Computed values

Ge1 S2 Sn1 in Pm, monoclinic was studied in optB86b-vdW, where its magnetic moment per atom equals 0.00 μB per atom.

LiRuO2F2 in I41md (transition: Néel) was studied in r²SCAN linear response, Monte Carlo, where its T_N (linear response) equals 783 K.

HfNi3Rh3B3 in P63mc was studied in DFT (r2SCAN), where its magnetic moment per atom equals 0.00 μB per atom.

Within r²SCAN+rVV10, Ag1 Br6 Co1 Cs2 in I4/mmm, tetragonal is found to have an enthalpy of formation of -1.15 eV/atom.

Within DFT (PBE), tetragonal Ruddlesden-Popper Sr3Hf2O7 in I4/mmm is found to have a mean atomic volume of 15.0 Å3/atom.

Within DFT (PBE), Cu1 S6 in C2, monoclinic is found to have a density of 1.79 g cm⁻³, an E_compound − E_competing phases of 76 meV/atom and a cohesive energy of 3.11 eV/atom.

Within DFT (r2SCAN), rorisite (calcium chlorofluoride) is found to have an enthalpy of formation of -3.52 eV/atom.

Within hybrid DFT (HSE06), half-Heusler HfIrSb in F-43m, cubic is found to have a calculated band gap E_g of 1.69 eV.

Within hybrid DFT (HSE06), Na2 Se3 Si1 in C2/m, monoclinic is found to have a calculated band gap E_g of 2.41 eV.

Al1 Cr3 S6 in Imm2, orthorhombic was studied in DFT (r2SCAN), where its density equals 3.37 g cm⁻³, its E_compound − E_competing phases equals -1 meV/atom and its cohesive energy equals 4.28 eV/atom.

Experiment gives K2MnCl6 (Fm-3m) a density of 2.56 g/cm³ (K2PtCl6 type, powder, X-ray density). K2MnCl6 in Fm-3m was studied in r²SCAN+U, where its density equals 2.51 g cm⁻³.

In3 S5 in C2, monoclinic was studied in DFT (r2SCAN), where its enthalpy of formation equals -0.64 eV/atom.

Within r²SCAN+rVV10, NiIrTaTe2 in Pnma is found to have a density of 11.10 g cm⁻³, an E_compound − E_competing phases of 95 meV/atom, a cohesive energy of 5.57 eV/atom and a DOS at the Fermi level of 0.47 per eV per atom.

Within hybrid DFT (HSE06), As2 O6 Sr1 in P-31m, trigonal is found to have a mean atomic volume of 12.4 Å3/atom.

Within DFT (r2SCAN), Co1 H2 Pt1 in R-3m, rhombohedral is found to have a magnetic moment per atom of 0.00 μB per atom.

HgAu2O2 in C2/c was studied in r²SCAN+rVV10, where its mean atomic volume equals 17.3 Å3/atom.